Simulation summary

r2SCAN meta-GGA gives K2AgH3 [Cmce] a net magnetic moment of 0.00 μB per atom.

r2SCAN meta-GGA gives Mg2Mn2NiAs3 [P63/mmc] a net magnetic moment of 0.00 μB per atom.

r2SCAN+rVV10 gives ThI2F2 [I-42d] a net magnetic moment of 0.00 μB per atom.

DFT (PBE) predicts that CsBaCl3 [Cmcm] has a net magnetic moment of 0.00 μB per atom.

r2SCAN meta-GGA gives ScRuAl [Cmcm] a net magnetic moment of 0.00 μB per atom.

r2SCAN meta-GGA predicts that Mg2SbH [R-3m] has a net magnetic moment of 0.00 μB per atom.

DFT (PBE) predicts that GeSi3O8 [P-4] has a net magnetic moment of 0.00 μB per atom.

r2SCAN meta-GGA gives KAgCdTe2 [I-4m2] a net magnetic moment of 0.00 μB per atom.

HSEsol gives Cs2CuAuCl6 [I4/mmm] a net magnetic moment of 0.00 μB per atom.

DFT (PBE) gives La5Bi3Br [P6_3/mcm] a net magnetic moment of 0.00 μB per atom.

r2SCAN+D4 predicts that HPO3 [Pbcm] has a net magnetic moment of 0.00 μB per atom.

DFT (PBE) gives K4PdSn4 [C2/c] a net magnetic moment of 0.00 μB per atom.

DFT (PBE) predicts that TbPdTl [P-62m] (remark: 4f moments left out) has a net magnetic moment of 0.00 μB per atom.

r2SCAN meta-GGA predicts that zirconia (ZrO2) [I4/mmm] has a net magnetic moment of 0.00 μB per atom.

r2SCAN meta-GGA predicts that Be2(SO4)F2 [Fdd2] has a net magnetic moment of 0.00 μB per atom.

r2SCAN meta-GGA predicts that EuSiN2 [P2_1/c] has a net magnetic moment of 1.75 μB per atom.

r2SCAN+rVV10 predicts that lithium carbonate (Li2CO3) [Cm] has a net magnetic moment of 0.00 μB per atom.

HSE06 hybrid DFT gives ZnBe4O5 [Pna21] a net magnetic moment of 0.00 μB per atom.

r2SCAN meta-GGA predicts that ScCrO2F2 [I41md] has a net magnetic moment of 0.00 μB per atom.

r2SCAN meta-GGA gives ZrTiAsO [P4/nmm] a net magnetic moment of 0.00 μB per atom.

r2SCAN meta-GGA predicts that Sr5MnO7 [P4/mmm] has a net magnetic moment of 0.00 μB per atom.

r2SCAN+U predicts that iron antimonate (FeSbO4) [I4_1/a] has a net magnetic moment of 0.00 μB per atom.

r2SCAN meta-GGA gives AlB2-type calcium disilicide [P6/mmm] a net magnetic moment of 0.00 μB per atom.

DFT (PBE) gives La2Pd2Pb [P4/mbm] a net magnetic moment of 0.00 μB per atom.